Simulation summary

Formula	Case	Theory	Remark	Zinc-67 isotropic hyperfine constant [MHz]	⁶⁷Zn hyperfine principal value (smallest in magnitude) [MHz]	Intermediate-magnitude principal value of the ⁶⁷Zn hyperfine tensor [MHz]	Largest-magnitude principal value of the ⁶⁷Zn hyperfine tensor [MHz]
amorphous In-Ga-Zn oxide (In:Ga:Zn = 1:3:2)	Zn atom (neighbours O at 1.93, 2.04, 2.04 and 2.13 Å; nearest metal In at 2.97 Å; 3.3 Å from the defect) at an O vacancy holding one H (charge 0; as H on metal; the missing O was bonded to 1 In and 2 Ga; nearest metals Ga at 1.8 Å, Ga at 2.0 Å, In at 2.4 Å, Zn at 3.3 Å and In at 3.6 Å)	r2SCAN	not checked against measurements; a learned potential made the glass; the isotropic part lacks core polarization; this form is never the stable one in HSE06	30.7	29.1	29.6	33.3
amorphous ternary oxide containing gallium and zinc in a mole ratio of 5 to 1	Zn atom (neighbours O at 1.90, 1.96, 1.98 and 2.06 Å; nearest metal Zn at 3.00 Å; 2.45 Å from the defect) at an O vacancy with two H 3.8 and 4.0 Å away (charge +1; as unbonded H and H on metal; the missing O was bonded to 3 Ga; the metals nearest to the vacant site are Ga at 1.7 Å, Ga at 2.1 Å, Ga at 2.5 Å, Ga at 3.0 Å and Ga at 3.4 Å)	LAK on r2SCAN geometries	a learned potential made the glass; the isotropic part lacks core polarization; this form is never the stable one in HSE06	-14.9	-13.7	-15.1	-15.9